DFT results

formula; space group; system; method; theoretical minimum direct band gap [eV]
CsY2TlS4; P-6m2; on the lattice of CsY2TlSe4; DSH; 3.835